PbCl₄ (lead tetrachloride) (No. 121) (P = 3 GPa) was studied in HSE06+D3, where its computed bandgap energy equals 2.9 eV.